Calculations on Sc4TiN4 (I4/m, No. 87) with r2SCAN yield a volume-normalized absorption cross section of a small nanosphere in water (400–700 nm) of 20 μm²/μm³ and a volume-normalized absorption cross section of a small nanosphere in water (700–1350 nm) of 14 μm²/μm³.
Calculations on SrCu9Al4 (I4/mcm, No. 140) with r2SCAN yield a volume-normalized absorption cross section of a small nanosphere in water (400–700 nm) of 23 μm²/μm³ and a volume-normalized absorption cross section of a small nanosphere in water (700–1350 nm) of 3.2 μm²/μm³.
With r2SCAN, we obtain for Sc8C3NS3 (R-3m, No. 166) a volume-normalized absorption cross section of a small nanosphere in water (400–700 nm) of 12 μm²/μm³ and a volume-normalized absorption cross section of a small nanosphere in water (700–1350 nm) of 7.6 μm²/μm³.
Calculations on Ti2IrPt5 (Pbam) with r2SCAN yield a volume-normalized absorption cross section of a small nanosphere in water (400–700 nm) of 5.8 μm²/μm³ and a volume-normalized absorption cross section of a small nanosphere in water (700–1350 nm) of 2.8 μm²/μm³.
Calculations on Sc4MoRu5 (P4/mmm, No. 123) with r2SCAN yield a volume-normalized absorption cross section of a small nanosphere in water (400–700 nm) of 12 μm²/μm³ and a volume-normalized absorption cross section of a small nanosphere in water (700–1350 nm) of 5.2 μm²/μm³.
With r2SCAN, we obtain for SrSc4Zn5 (P4/mmm) a volume-normalized absorption cross section of a small nanosphere in water (400–700 nm) of 19 μm²/μm³ and a volume-normalized absorption cross section of a small nanosphere in water (700–1350 nm) of 7.7 μm²/μm³.
With r2SCAN+rVV10, we obtain for Ba2ScZrSe6 (Fm-3m, No. 225) a volume-normalized absorption cross section of a small nanosphere in water (400–700 nm) of 9.4 μm²/μm³ and a volume-normalized absorption cross section of a small nanosphere in water (700–1350 nm) of 2.0 μm²/μm³.
Calculations on Ca2Cu3AgAs4 (P-4m2, No. 115) with r2SCAN yield a volume-normalized absorption cross section of a small nanosphere in water (400–700 nm) of 17 μm²/μm³ and a volume-normalized absorption cross section of a small nanosphere in water (700–1350 nm) of 7.7 μm²/μm³.
With r2SCAN, we obtain for Ca5Pt2Bi (I4/mcm) a volume-normalized absorption cross section of a small nanosphere in water (400–700 nm) of 19 μm²/μm³ and a volume-normalized absorption cross section of a small nanosphere in water (700–1350 nm) of 12 μm²/μm³.
Calculations on NiRh4Ga5 (P4/mmm) with r2SCAN yield a volume-normalized absorption cross section of a small nanosphere in water (400–700 nm) of 17 μm²/μm³ and a volume-normalized absorption cross section of a small nanosphere in water (700–1350 nm) of 7.1 μm²/μm³.
With r2SCAN+rVV10, we obtain for Sn2SbSe (P4/mmm, No. 123) a volume-normalized absorption cross section of a small nanosphere in water (400–700 nm) of 9.5 μm²/μm³ and a volume-normalized absorption cross section of a small nanosphere in water (700–1350 nm) of 2.6 μm²/μm³.
Calculations on Sc2PtSi (Amm2, No. 38) with r2SCAN yield a volume-normalized absorption cross section of a small nanosphere in water (400–700 nm) of 18 μm²/μm³ and a volume-normalized absorption cross section of a small nanosphere in water (700–1350 nm) of 5.0 μm²/μm³.